r2SCAN ΔSCF on r2SCAN+rVV10 geometries gives a C atom (in a molecule with no bond to the surface; bonded to 3 H and N; one of 3 alike) of intact adsorbed NMe3 on O-terminated TiN(111) (1 ML of O on the sites of the next N layer, with H on one third of the O atoms) (coverage 1.08 per nm²) (remark: not checked against measurements; an idealized termination) an initial-state part of the C 1s shift (relative to C bonded to 3 H and N in gaseous NMe3, after adding the adsorbate-free surface's work function) of 1.54 eV.
DFT-r2SCAN predicts that the fcc Cu(111) / Zr-terminated P6/mmm Zr4Al3(10-10) junction (listed from the bottom up, matched at 15:3 surface cells, strained by up to 2.5%, each crystal's close-packed rows turned from the last one's by 16°) (remark: this method missed its lab check; an idealized interface) has a W$_{ad}$ (Zr$_4$Al$_3$ on Cu) of 2.89 J/m².